DFT results

Q: What does r²SCAN give for the point defect Cr_Ga in monoclinic Ga1 In1 O4 Zn1 [#10] (no cation disorder, net spin moment per supercell 1 μB in charge state +2 and 2 μB in charge state +1) (remark: such barriers missed their lab check, and real ones can be far lower)?
A: The classical electron trapping barrier from configuration-coordinate potential energy curves, defect charge +2 before capture is 0.20 eV.

Q: What does HISS give for the Hᵢ-N_C associate in 4H-SiC (C(k) site, total magnetization 0 μ_B (q = +2) and 1 μ_B (q = +1)) (remark: it has rearranged away from the named sites; one charge is never the lowest (negative U); the pair isn't bound at some charges; one vibration describes it poorly; such barriers missed their lab check, and real ones can be far lower)?
A: The classical h⁺ capture barrier (CCD curve crossing, q_initial = +1) is 0.14 eV.

Task: estimate the HSE06 result for the C_Si-As_Si associate in Si (μ_tot(q = +1) = 0 μB, μ_tot(q = 0) = 1 μB) (remark: the pair isn't bound at some charges; such barriers missed their lab check, and real ones can be far lower).
Answer: classical h⁺ capture barrier (CCD curve crossing, q_initial = 0) 0.00 eV

Q: What does HISS give for the point defect Moᵢ in monoclinic HfO₂ [#14] (total magnetic moment 1 μB for q = +3 and 2 μB for q = +2, metastable configuration at q = +3) (remark: the host also self-traps holes; such barriers missed their lab check, and real ones can be far lower)?
A: The classical h⁺ capture barrier (CCD curve crossing, q_initial = +2) is 1.09 eV and the E_b (Marcus), hole capture, q = +2 is 1.02 eV.

Task: estimate the HISS result for the point defect Ag_Ti in rutile (TiO₂) (μ_tot(q = -2) = 1 μB, μ_tot(q = -3) = 0 μB) (remark: depends on the cell's size; such barriers missed their lab check, and real ones can be far lower).
Answer: classical electron trapping barrier from configuration-coordinate potential energy curves, defect charge -2 before capture 0.19 eV and Marcus-theory energy barrier to electron capture, initial charge -2 0.17 eV

Task: estimate the HISS result for N on O's site in β-Ga2O3 [C2/m] (on the O site with 3 Ga neighbours at a mean 1.91 Å, net spin 0 μB at charge +3 and 1 μB at charge +2, in a metastable form at charge +3) (remark: one charge is never the lowest (negative U); a lower electronic state was found; such barriers missed their lab check, and real ones can be far lower).
Answer: classical electron trapping barrier from configuration-coordinate potential energy curves, defect charge +3 before capture 1.09 eV and Marcus-theory energy barrier to electron capture, initial charge +3 0.99 eV

Task: estimate the r²SCAN result for the point defect V_N in beta-Si₃N₄ [#176] (3-fold Si-coordinated N site, mean distance 1.74 Å, total magnetic moment 1 μB for q = -2 and 0 μB for q = -3) (remark: a lower electronic state was found; such barriers missed their lab check, and real ones can be far lower).
Answer: classical electron trapping barrier from configuration-coordinate potential energy curves, defect charge -2 before capture 0.15 eV and Marcus-theory energy barrier to electron capture, initial charge -2 0.15 eV

Task: estimate the r²SCAN result for the point defect Be_In in bixbyite In₂O₃ [#206] (6-fold O-coordinated In site, mean distance 2.19 Å, total magnetic moment 1 μB for q = 0 and 0 μB for q = -1) (remark: the same atoms are lower as another defect; the host also self-traps holes; from an extrapolated curve; such barriers missed their lab check, and real ones can be far lower).
Answer: classical h⁺ capture barrier (CCD curve crossing, q_initial = -1) 0.00 eV and E_b (Marcus), hole capture, q = -1 0.01 eV